Crystal, Space group, Case, Functional, Remark, Result
SrCaAl2O5, Cm, -, HSE06, -, ΔHf -3.10 eV per atom
SrMg2PtSi, I4mm, "(100) surface, 6.6 Å film", PBEsol, -, vacuum work function 3.45 eV
BaCoSi2, -, "(100) film, about 10 Å thick (on the ordered crystal's own axes), with La for the outermost Ba", PBEsol, -, vacuum work function 3.72 eV
La4YSn3, I4/mcm, "(101) surface, 11.1 Å film", HSE06, -, vacuum work function 3.07 eV
Mg2Zr4In9Pb, Cm, close pair, MS0, doubtful: it includes the strain energy of another functional's geometry, pair interaction energy (negative = attractive) -0.027 eV
GdB2, -, "(11-20) film, about 8 Å thick", PBEsol, -, vacuum work function 2.89 eV
Ru2Co2CuAl5(110) slab, P4/mmm, 4.2 Å film, PBEsol+DMFT, -, largest persistent d-electron local moment in the paramagnet 0.608 μ_B; max. d-shell μ_inst 1.458 μ_B; QP mass enhancement 1.714
Bi2Sb2Te3(11-20) slab, R-3m, 8.7 Å film, MS-B86bl, -, calculated electronic band gap 0.22 eV